{"formula": "TiRh3", "sg": "Pm-3m", "case": "(111) surface, 6.6 Å film", "observed": "bulk TiRh3 (Pm-3m): band gap = 0 eV (a metal, no gap)", "xc": "MS-PBEl", "theoretical Eg [eV]": 0.0}
{"formula": "Sc₃Hf₂ZrN₆", "sg": "C2/m, No. 12", "case": "neutral Sc on the Hf site, vs. pure elements, 36 atoms/cell", "xc": "DFT (PBEsol)", "formation energy [eV]": -0.4}
{"formula": "Ba₄SbBr₅", "sg": "C2/m, No. 12", "case": "(010) surface, thickness t = 4.9 Å", "xc": "hybrid DFT (HSE06)", "surface formation energy [J m-2]": 0.2}
{"formula": "InGaS2", "sg": "C2/c", "case": "(100) surface, 11.7 Å film", "xc": "DFT (LDA)", "theoretical Eg [eV]": 0.0}
{"formula": "NiV₂Se₄", "sg": "C2/m, No. 12", "case": "(010) surface, thickness t = 6.7 Å", "xc": "SG4", "remark": "doubtful: it includes the strain energy of another functional's geometry", "surface formation energy [J m-2]": 0.7}
{"formula": "Hf3ZrS7Se", "sg": "P3m1", "case": "Sn substituting for Hf (site 2 of 3), 1 in 12", "xc": "HSE06+D3(BJ)", "ΔE_sub [eV]": 4.1}
{"formula": "Sr₂NbN₃", "sg": "C2/c, No. 15", "case": "substitutional Si on the N site (site 3 of 4), 1 in every 12 substituted", "xc": "optB88-vdW", "net magnetic moment of the simulation cell (spin only) [Bohr magnetons]": 1, "max. atomic spin moment ms [Bohr magnetons]": 0.557}
{"formula": "SrLaAgIn", "sg": "F4̄3m, No. 216", "case": "(110) surface, thickness t = 5.5 Å", "xc": "DFT (r2SCAN)", "WF [eV]": 2.9}